Calculated properties

r2SCAN+rVV10 predicts that a free-standing (011) slab of antipolar orthorhombic (Pbca) Hf0.5Zr0.5O2 with 8 cation layers (indexed with a = 10.0 Å, b = 5.2 Å, c = 5.1 Å, alternating Hf/Zr layers, no adsorbates) (remark: this method missed its lab check) has a percentage change from bulk in the separation of cation layers 1 and 2 (labelled from the surface whose vacuum level is higher) of -10.7 %, a percentage change from bulk in the separation of cation layers 2 and 3 (labelled from the surface whose vacuum level is higher) of 3.7 %, a percentage change from bulk in the separation of cation layers 3 and 4 (labelled from the surface whose vacuum level is higher) of -0.3 %, a percentage change from bulk in the separation of cation layers 4 and 5 (labelled from the surface whose vacuum level is higher) of 0.3 %, a percentage change from bulk in the separation of cation layers 5 and 6 (labelled from the surface whose vacuum level is higher) of -0.5 % and a percentage change from bulk in the separation of cation layers 6 and 7 (labelled from the surface whose vacuum level is higher) of 3.4 %.

r2SCAN+rVV10 predicts that an M-phase (P21/c) HfO2 (110) film with 8 layers of metal ions and vacuum on both sides (clean slab) (remark: this method missed its lab check) has a cation layer 1–2 spacing change vs. bulk (layer 1 at surface, avg. of both sides) of -16.5 %, a cation layer 2–3 spacing change vs. bulk (layer 1 at surface, avg. of both sides) of 7.3 %, a cation layer 3–4 spacing change vs. bulk (layer 1 at surface, avg. of both sides) of -5.2 % and a cation layer 4–5 spacing change vs. bulk (layer 1 at surface, avg. of both sides) of 2.9 %.

r2SCAN+rVV10 predicts that a free-standing (100) slab of antipolar orthorhombic (Pbca) ZrO2 with 6 cation layers (indices referred to a 10.1 × 5.3 × 5.1 Å cell, 2 O adsorbed as peroxide per 27 Å² surface cell on each side) (remark: not checked against measurements) has a cation layer 1–2 spacing change vs. bulk (layer 1 at surface, avg. of both sides) of 1.7 %, a cation layer 2–3 spacing change vs. bulk (layer 1 at surface, avg. of both sides) of -0.1 % and a cation layer 3–4 spacing change vs. bulk (layer 1 at surface, avg. of both sides) of 0.2 %.